Computed values

rev-vdW-DF2 gives the elementary step Si(CH3)(OH)* + * → SiCH3* + OH* on Mo(110) a transition-state Si–O bond length for the bond being broken of 2.44 angstrom, a TS imaginary mode frequency with a frozen slab (absolute value) of 143 1/cm, a Bader charge on the adsorbate in the transition state (net) of -0.58 e and a change in forward activation energy on including zero-point energy of -0.03 eV.

rev-vdW-DF2 predicts that the reaction Si(CH3)(OC(CF3)(CHC(CF3)(O)))* → hfac* + SiCH3* on Ir(111) (hfac: hexafluoroacetylacetonate) has a transition-state Si–O bond length for the bond being broken of 2.40 angstrom, a TS imaginary mode frequency with a frozen slab (absolute value) of 179 1/cm, a Bader charge on the adsorbate in the transition state (net) of 0.33 e and a change in forward activation energy on including zero-point energy of 0.00 eV.